Calculated properties

Calculations on an O atom (bonded to 1 In, 1 Ga and 1 Zn; to 1 In and 2 Ga without the defect; 1.71 Å from the defect) at interstitial H (charge +1; as a hydroxyl; nearest metals Ga at 2.4 Å, In at 2.6 Å, In at 2.9 Å, Zn at 3.0 Å and Ga at 3.1 Å) in a-In–Ga–Zn–O with cation ratio In:Ga:Zn = 2:3:1 with LAK on r2SCAN geometries (remark: such values missed their lab check; a learned potential made the glass; includes a lasting rearrangement of the glass) yield a ¹⁷O quadrupolar coupling constant C_Q of 3.15 MHz.
Calculations on an O atom (bonded to 4 In; 3.73 Å from the defect) at an O vacancy holding one H (charge +1; as H on metal; the missing O was bonded to 1 Ga and 2 Zn; nearest metals Ga at 1.9 Å, Zn at 2.0 Å, Zn at 2.3 Å, In at 3.0 Å and Ga at 3.4 Å) in a-In–Ga–Zn–O with cation ratio In:Ga:Zn = 5:1:3 with r²SCAN (remark: such values missed their lab check; a learned potential made the glass) yield a ¹⁷O quadrupolar coupling constant C_Q of -1.55 MHz and a quadrupolar asymmetry parameter η$_Q$ of 0.88.
With LAK on r2SCAN geometries, we obtain for an O atom (bonded to 2 Ga and 1 Zn; 1.61 Å from the defect) at an O vacancy holding two H (charge +2; as one H on metal and a hydroxyl; the missing O was bonded to 1 Ga and 2 Zn; nearest metals Ga at 1.8 Å, Zn at 2.5 Å, Zn at 2.8 Å, In at 3.1 Å and Ga at 3.7 Å) in amorphous InGaZnO4 of low density (4.75 g/cm³) (remark: such values missed their lab check; a learned potential made the glass) a ¹⁷O quadrupolar coupling constant C_Q of 3.63 MHz.
With LAK on r2SCAN geometries, we obtain for an O atom (bonded to 1 In and 2 Ga at 1.86 to 2.12 Å) in amorphous In-Ga-Zn oxide (In:Ga:Zn = 2:1:1) (defect-free, quenched sample 2) (remark: such values missed their lab check; a learned potential made the glass) a ¹⁷O quadrupolar coupling constant C_Q of 5.32 MHz.